First-principles data

reduced-density amorphous InGaZnO₄ (ρ = 5.53 g cm⁻³), O atom (neighbours Ga at 1.83 Å (which has 5 O), Zn at 1.90 Å (4 O), Zn at 1.91 Å (4 O)), quenched, defect-free, sample ID 7; r2SCAN (remark: not checked against measurements; a learned potential made the glass); O 1s BE shift (initial state only) vs. mean O BE of the defect-free film -0.47 eV
gas-phase proton-transfer reaction SiCl₄ + HCOOH → SiCl₃OCHO + HCl; CCSD(T)//ωB97X-D3(BJ) (remark: the same calculation in ωB97M-V missed its lab check on activation energies); enthalpy barrier at 298 K with respect to the free reactants on the singlet potential energy surface 83.0 kJ/mol